compound; symmetry; theory; K0 [GPa]
TaVWN3 (tantalum vanadium tungsten nitride); Amm2; PET-OMAD-S (machine-learned potential); 331